DFT results

Task: estimate the PBEsol with a finer k-mesh on r2SCAN+rVV10 geometries result for an orthorhombic (Pca2_1) Hf0.5Zr0.5O2(001) ferroelectric capacitor with Ti-terminated TiN(111) electrodes at zero bias (8 cation planes thick, ordered alloy, rock-salt TiN strained to fit the film, abrupt single-domain model, polarization counted from cubic fluorite, with Nb in place of all the outermost cations and 1/2 O added for each outermost cation at its top interface) (remark: not checked against measurements).
Answer: [E(P↑) − E(P↓)]/A -0.32 J m-2

Q: What does PBEsol with a finer k-mesh on r2SCAN+rVV10 geometries give for a zero-bias MIM junction of FE HfO2(001) (Pca2_1) with W(110) on both sides (8 cation planes thick, bcc W strained to fit the film, abrupt single-domain model, polarization counted from cubic fluorite, with 1/2 O removed and 1/2 N added for each outermost cation at its top interface) (remark: not checked against measurements)?
A: The [E(P↑) − E(P↓)]/A is 0.08 J m-2.

Task: estimate the PBEsol with a finer k-mesh on r2SCAN+rVV10 geometries result for a zero-bias MIM junction of FE Hf0.5Zr0.5O2(001) (Pca2_1) with Mo(110) on both sides (8 cation planes thick, ordered alloy, bcc Mo strained to fit the film, abrupt single-domain model, polarization counted from cubic fluorite, with Mo in place of all the outermost cations and 1 O added for each outermost cation at its top interface) (remark: not checked against measurements; an energy is sensitive to spin).
Answer: [E(P↑) − E(P↓)]/A -1.02 J m-2

Task: estimate the PBEsol with a finer k-mesh on r2SCAN+rVV10 geometries result for a shorted Hf0.5Zr0.5O2 FeCAP (Pca21 phase, (001) orientation) with RuAl(110) on both sides (8 cation planes thick, ordered alloy, CsCl-type RuAl strained to fit the film, abrupt single-domain model, polarization counted from cubic fluorite, with 1/2 O removed and 1/2 N added for each outermost cation at its top interface) (remark: not checked against measurements).
Answer: [E(P↑) − E(P↓)]/A -0.03 J m-2

Task: estimate the LDA on r2SCAN+rVV10 geometries result for a tetragonal P4mm PbZr0.5Ti0.5O3(001) ferroelectric capacitor with Ag(001) electrodes under short-circuit boundary conditions (16 cation planes thick, ending in (Zr,Ti)O2 below and PbO above, ordered alloy, fcc Ag strained to fit the film, single domain) (remark: not checked against measurements; an interface reacted).
Answer: [E(P↑) − E(P↓)]/A -0.94 J m-2

Q: What does PBEsol with a finer k-mesh on r2SCAN+rVV10 geometries give for a short-circuited capacitor of tetragonal P4mm KNbO3(001) with Ru-terminated RuAl(001) electrodes (thickness 16 cation planes, NbO2 at the lower interface and KO at the upper, CsCl-type RuAl electrodes at the film's in-plane lattice constant, abrupt interfaces, one domain) (remark: not checked against measurements; the electrode is strained by up to 5.8%)?
A: The [E(P↑) − E(P↓)]/A is 0.10 J m-2.